{"compound": "InAl2PSb2", "space_group": "Imm2", "method": "r2SCAN meta-GGA", "a-axis length [Å]": 4.311, "unit-cell parameter b [Å]": 12.80, "c lattice constant [Å]": 6.072, "ρ [g/cm³]": 4.393, "mean nearest-neighbour distance [Å]": 2.505, "avg. distance from In to its 4 NNs [Å]": 2.713}
{"compound": "Zr₄CuP", "space_group": "P4/mcc", "method": "SCAN", "calculated band-gap energy [eV]": 0.00}
{"compound": "Ge₄N₄SO", "space_group": "Cm", "method": "DD-r²SCANH", "calculated band-gap energy [eV]": 4.83}
{"compound": "Ca₂MoWO₈", "space_group": "I-4", "system": "1 + 1 superlattice", "method": "PET-OMat-S (machine-learned potential)", "Hill shear modulus [GPa]": 27.86, "Young's modulus E in the Hill approximation [GPa]": 74.18, "maximum zone-centre phonon frequency ω_max of the modelled cell [cm-1]": 857.3, "νH": 0.331, "polycrystalline P-wave velocity [km s⁻¹]": 4.702, "polycrystalline transverse sound velocity [km s⁻¹]": 2.361}
{"compound": "Rb₂K₂AgAuP₂", "space_group": "Pm", "system": "2 + 2 superlattice", "method": "r2SCAN meta-GGA", "formation energy per atom [eV per atom]": -0.50}
{"compound": "Ta₄ReWMnCr", "space_group": "Pmm2", "system": "1 + 1 superlattice", "method": "DFT (PBEsol)", "formation energy per atom [eV per atom]": -0.18}
{"compound": "Ca₂PN₃", "space_group": "Cmc2₁", "method": "DFT (PBEsol)", "onset energy of strong light absorption (abs. coeff. 10/μm) [eV]": 3.391, "reflectivity R(λ = 589 nm) [%]": 16.53, "real part of the complex refractive index at 589 nm": 2.370, "k at 589 nm": 0.000, "real part of the complex refractive index at 193 nm": 2.270, "k at 193 nm": 1.046}
{"compound": "Rb₂MnBr₂Cl₂", "space_group": "Cmm2", "system": "2 + 2 superlattice", "method": "DFT (PBEsol)", "remark": "not the ground state", "formation energy per atom [eV per atom]": -1.53}